Calculated properties

r²SCAN + T-matrix run on diamond-cubic Ge (Fd-3m), interstitial B, charge +1 (remark: not checked against measurements) finished: lowest phonon scattering resonance frequency (sharp or broad) from phase-shift analysis = 2.7 THz
rev-vdW-DF2 run on reaction Ru(acac)2(CO)2* → Ru(CH3C(O)CHC(CH2)O)(acac)(CO)2* + H* on Ru(10-15) precovered with 1.2 acac per nm², 1.69 nm² cell, acac: acetylacetonate (remark: this method missed its lab check on clean surfaces' barriers; any barrier to entering the layer is left out) finished: saddle-point energy with respect to the gaseous reactant = -2.80 eV
binary-encounter-Bethe (BEB) theory on Hartree-Fock orbitals with an ωB97M-V threshold run on gaseous SiMe2(NH2), name: amidodimethylsilicon (remark: this method missed its lab check) finished: peak value of the total electron ionisation cross-section Q_ion = 12.0 Å²
PW6B95-D3(BJ)//ωB97X-D3(BJ) run on gas-phase protolysis Ti(N(CH₃)₂)4 + H₂O₂ → Ti(N(CH₃)₂)3(OOH) + HN(CH₃)₂ (remark: the same calculation in ωB97M-V missed its lab check on transition metals' reaction enthalpies) finished: molar reaction enthalpy ΔrH at T = 298 K = -70.4 kJ mol⁻¹
LAK on r²SCAN geometries run on amorphous In-Ga-Zn oxide (In:Ga:Zn = 3:1:1), In atom (bonded to 5 O at 2.06 to 2.33 Å), defect-free, quenched sample 5 (remark: such values missed their lab check, which had only other elements; a learned potential made the glass) finished: ¹¹⁵In quadrupolar coupling constant C_Q = -195 MHz
r²SCAN with half a core hole run on amorphous In-Ga-Zn oxide (In:Ga:Zn = 2:1:3), O atom (neighbours Ga at 1.89 Å (which has 5 O), Zn at 2.02 Å (4 O), Zn at 2.06 Å (4 O), In at 2.20 Å (6 O)), defect-free, quenched sample 1, 1 eV broadening, energy scale calibrated to ZnO's measured peak (remark: such values missed their lab check; a learned potential made the glass) finished: oxygen K-edge photoabsorption onset (defined by σ reaching 0.25 Mb) = 532.03 eV, spectral centroid Ec of the oxygen K-edge absorption in the range 528 to 548 eV = 539.04 eV, 1st peak energy in O K-XANES (of 2 peaks) = 535.1 eV, O K-edge absorption peak energy (2nd of 2 peaks) = 539.7 eV
PBEsol ΔSCF on r²SCAN+rVV10 geometries run on clean (100) surface of TiN, Mg atom (bonded to 6 C, and to N of the surface) of intact adsorbed MgCp2, coverage = 0.86/nm2 (remark: its lab check passed, but had no case like this; partly dissociated, with a bond stretched by over 18%; its calibration, in a metal, may not carry over) finished: Mg 2p3/2 binding energy (referenced to the Fermi level, calibrated to one measured line) = 51.26 eV
optB88-vdW//rev-vdW-DF2 run on reaction Al(dmap)* → Al* + dmap* on Al/Cu-terminated θ-CuAl2(101), dmap: 1-dimethylamino-2-propoxide (remark: the same calculation in rev-vdW-DF2 missed its lab check; the saddle has no imaginary mode on a rigid slab) finished: Ea from the adsorbed reactant = 1.04 eV
PBE0-D3(BJ)/SMD//B3LYP-D4 run on aqueous acid attack by H₃O⁺ on cluster-modeled SiO₂ (Si(OH)₃-OSiH₃) with hydrolytic Si-O bond rupture, extra explicit waters: 6, etchant: 1 M, mechanism: associative (remark: this method missed its lab check; probably too high, as the hydronium must stay beside the bond) finished: overall free-energy barrier ΔG‡ (25 °C, largest climb from the reactants or any earlier minimum) = 73.0 kJ mol⁻¹, common logarithm of the transition-state theory (TST) rate per bond per second in 1 molar etchant at 25 °C = 0.0
DFT (PBEsol) run on RuAl (CsCl prototype), Σ3 (111)[1-10] symmetric tilt grain boundary, Mg on Ru site, solute concentration at the boundary of 1 atom/0.62 nm² (remark: not checked against measurements) finished: min E_seg vs. substitutional solute in bulk RuAl (E_seg < 0: segregation favored) = -0.18 eV
RPBE//rev-vdW-DF2 run on elementary step CF₃CHO* + * → CF₃CO* + H* on Ir(100) (remark: no saddle was found on the path) finished: E_max(proposed path) − E(adsorbed reactant) = 0.01 eV, E_max(proposed path) − E(gas-phase reactant) = -0.30 eV
HSE06 ΔSCF on r²SCAN+rVV10 geometries run on clean monoclinic ZrO₂(-111) slab, Zr atom (bonded to 4 N, and to 2 O of the surface) of intact adsorbed Zr(NEtMe)4, coverage = 0.75/nm2 (remark: its lab check passed, but had no case like this; less sure for a transition metal in a compound) finished: Zr 3d5/2 CLS relative to the substrate component = -1.10 eV
DFT (PBEsol) run on Mg-Ta co-doped wurtzite GaN with 16.7% Mg and 8.33% Ta on the cation sites, zero external stress, single Ga₃₆Mg₈Ta₄N₄₈ SQS cell, lowest-lying free (unconstrained) switching path found, 48-f.u. cell (remark: not checked against measurements) finished: activation barrier for ferroelectric switching = 98.9 meV per formula unit
PW6B95-D3(BJ)//ωB97X-D3(BJ) run on reactant complex of the gas-phase insertion TaH3Cp2 + SiF2 → TaH2(SiHF2)Cp2, multiplicity: singlet (remark: not checked against measurements) finished: enthalpy at 298 K with respect to the infinitely separated reactants = -66.4 kJ mol⁻¹
HSE06-D3(BJ)//r²SCAN+rVV10 run on bare GaAs(110) slab, etch step (*As)2(*AsH)GaCl → the surface without it + GaCl(g) (GaCl leaving; once the site has reacted with 1 HCl), 1.35 nm² supercell (remark: a structure isn't fully relaxed; it's only for a move to another site; its electronic state is in doubt; its k-points omit Γ, so the gap may be too wide; the saddle may be that of another motion) finished: calculated band gap of the thin slab at the transition state, including surface states = 0.41 eV
HSE06 on r²SCAN geometries run on a-InGaZnO₄ (cooling rate 270 K/ps), O atom (bonded to 3 In and 1 Zn; 2.54 Å from the defect) at an O vacancy holding one H (charge -1; as H on metal; the missing O was bonded to 1 In, 1 Ga and 2 Zn; nearest metals Ga at 1.7 Å, Zn at 1.9 Å, In at 2.1 Å, Zn at 2.2 Å and Zn at 3.4 Å) (remark: such values missed their lab check; a learned potential made the glass; metals trap two of the electrons, and in HSE06 such forms are almost never as stable as charge +1) finished: electric quadrupole coupling constant C_Q of the O-17 nucleus = -2.59 MHz